{"formula": "aluminum adatom on free-standing single-layer 1T-HfSe2", "xc": "HSE06", "remark": "such sites, shapes and spins missed their lab check", "total magnetic moment (spin only) in charge state +2 [Bohr magnetons]": 1, "d_min(Al–Se) in charge state +2 [Å]": 2.47, "z(Al) − z(outer atomic plane), charge state q = +2 [Å]": 1.26, "net Bader charge of Al in the +2 charge state [e]": 1.55, "total magnetic moment (spin only) in charge state +1 [Bohr magnetons]": 0.0, "d_min(Al–Se) in charge state +1 [Å]": 2.78}
{"formula": "an O vacancy near the interface of amorphous HfO2 on amorphous InGa3Zn2O8", "case": "1.0 Å into the amorphous HfO2 from interface 1, at a site bonded to 3 Hf", "xc": "HSE06", "remark": "one site in one model", "net spin polarization N↑ − N↓ in charge state 0 [Bohr magnetons]": 0.00, "smallest Hf-Hf interatomic distance across the vacant site (charge state 0) [Å]": 3.26}
{"formula": "substitutional nitrogen on the oxygen site with additional hydrogen in the vicinity of the amorphous Al2O3/bixbyite In2O3(001) interface", "case": "in bixbyite In2O3, 2.5 Å from interface 1", "xc": "HSE06", "remark": "one site in one model; the passivant doesn't stay bonded at the defect", "net spin polarization N↑ − N↓ in charge state +2 [Bohr magnetons]": 0.00}
{"formula": "an O vacancy with added H near the interface of amorphous Al2O3 on amorphous InGaZnO4", "case": "6.6 Å into the amorphous InGaZnO4 from interface 2", "xc": "HSE06", "remark": "one site in one model; the passivant doesn't stay bonded at the defect", "net spin polarization N↑ − N↓ in charge state +2 [Bohr magnetons]": 1, "d_min of the H atom (bond to O, q = +2) [Å]": 1.005, "partial charge of the hydrogen atom from intrinsic atomic orbitals, charge state +2 [e]": 0.38, "max. Hirshfeld spin per atom (In, q = +2) [Bohr magnetons]": 0.32}
{"formula": "in-layer B interstitial defect in free-standing ML 2H-WS2", "xc": "HSE06", "remark": "the same atoms are lower as another defect; such sites, shapes and spins missed their lab check", "total magnetic moment (spin only) in charge state +1 [Bohr magnetons]": 0.0, "d_min(B–S) in charge state +1 [Å]": 1.72, "net Bader charge of B in the +1 charge state [e]": 0.79, "total magnetic moment (spin only) in charge state 0 [Bohr magnetons]": 1, "d_min(B–S) in charge state 0 [Å]": 1.82, "net Bader charge of B in the 0 charge state [e]": 0.90}
{"formula": "Si dangling bond (backed by two Si and one O) with added F near the interface of La-doped HfO2/SiO2 on Si(001)", "case": "bottom interface Si(001)/SiO2, no. 4, 0.4 Å on the Si side", "xc": "HSE06", "remark": "one site in one model", "net spin polarization N↑ − N↓ in charge state 0 [Bohr magnetons]": 0.00, "d_min of the F atom (bond to Si, q = 0) [Å]": 1.593, "partial charge of the fluorine atom from intrinsic atomic orbitals, charge state 0 [e]": -0.54}
{"formula": "O_Se + O_Se (top–bottom nearest neighbors) in WSe2 (2H, free-standing monolayer)", "xc": "HSE06", "remark": "such sites, shapes and spins missed their lab check", "total magnetic moment (spin only) in charge state 0 [Bohr magnetons]": 0.0}
{"formula": "interstitial H near the interface of nitrided SiO2 on the polar faces of 4H-SiC", "case": "1.0 Å into the 4H-SiC from interface 1, the Si face, (0001), of 4H-SiC against nitrided SiO2, bonded to 1 C + 1 Si at charge +1, bonded to 2 Si at charge -1", "xc": "HSE06", "remark": "one site in one model", "net spin polarization N↑ − N↓ in charge state +1 [Bohr magnetons]": 0.00, "d_min of the H atom (bond to C, q = +1) [Å]": 1.108, "partial charge of the hydrogen atom from intrinsic atomic orbitals, charge state +1 [e]": 0.10}
{"formula": "nitrogen atom replacing sulfur in a free-standing 1T-SnS2 monolayer", "xc": "HSE06", "remark": "such sites, shapes and spins missed their lab check", "total magnetic moment (spin only) in charge state 0 [Bohr magnetons]": 1, "d_min(N–Sn) in charge state 0 [Å]": 2.19, "net Bader charge of N in the 0 charge state [e]": -1.09, "total magnetic moment (spin only) in charge state -1 [Bohr magnetons]": 0.0, "d_min(N–Sn) in charge state -1 [Å]": 2.10, "net Bader charge of N in the -1 charge state [e]": -1.47}
{"formula": "O vacancy with extra NH, near the a-SiO2/a-InGaZnO4 interface", "case": "1.3 Å into the a-InGaZnO4 from interface 1", "xc": "HSE06", "remark": "one site in one model; the passivant doesn't stay bonded at the defect", "net spin polarization N↑ − N↓ in charge state +2 [Bohr magnetons]": 0.00}
{"formula": "O vacancy near the amorphous Al2O3/β-Ga2O3(-201) interface", "case": "6.0 Å into the β-Ga2O3 from interface 2, at a site bonded to 4 Ga", "xc": "HSE06", "remark": "one site in one model", "net spin polarization N↑ − N↓ in charge state +2 [Bohr magnetons]": 0.00, "smallest Ga-Ga interatomic distance across the vacant site (charge state +2) [Å]": 3.34}
{"formula": "Se vacancy with added H near the interface of amorphous HfO2 on monolayer WSe2", "case": "located in the single layer of WSe2, 1.6 Å off interface #1", "xc": "HSE06+D3(BJ)", "remark": "one site in one model", "net spin polarization N↑ − N↓ in charge state -2 [Bohr magnetons]": 1, "d_min of the H atom (bond to W, q = -2) [Å]": 1.826, "partial charge of the hydrogen atom from intrinsic atomic orbitals, charge state -2 [e]": -0.18, "max. Hirshfeld spin per atom (W, q = -2) [Bohr magnetons]": 0.58}
{"formula": "Ga dangling bond (backed by three N) with added F near the interface of SiO2 on the polar faces of Al0.25Ga0.75N", "case": "site in Al0.25Ga0.75N, distance to interface 1 = 0.6 Å, Al0.25Ga0.75N(0001) metal face next to SiO2", "xc": "HSE06", "remark": "one site in one model; the passivant also bonds to other atoms", "net spin polarization N↑ − N↓ in charge state 0 [Bohr magnetons]": 0.00, "d_min of the F atom (bond to Ga, q = 0) [Å]": 1.993, "partial charge of the fluorine atom from intrinsic atomic orbitals, charge state 0 [e]": -0.48}
{"formula": "near-interface Si dangling-bond defect backed by one Si and two O in SiO2 on Si(001) (model 2)", "case": "0.9 Å into the a-SiO2 from interface 1", "xc": "HSE06", "remark": "one site in one model", "net spin polarization N↑ − N↓ in charge state -1 [Bohr magnetons]": 0.00, "d_min of the Si atom (bond to O, q = -1) [Å]": 1.687, "partial charge of the silicon atom from intrinsic atomic orbitals, charge state -1 [e]": 0.73}
{"formula": "near-interface oxygen vacancy in a-HfO2/a-In3GaZn2O8", "case": "a-In3GaZn2O8 side, 2.5 Å from interface 1, local coordination 3 In + 1 Zn", "xc": "HSE06", "remark": "one site in one model", "net spin polarization N↑ − N↓ in charge state +2 [Bohr magnetons]": 0.00, "smallest In-In interatomic distance across the vacant site (charge state +2) [Å]": 3.38}
{"formula": "one H2 molecule on free-standing monolayer 1H-MoS2 with two S vacancies, one in each face and as close as they can be", "case": "dissociated and chemisorbed", "xc": "r²SCAN+rVV10", "remark": "one such state, which may not be the lowest", "total magnetic moment [Bohr magnetons]": 0.00}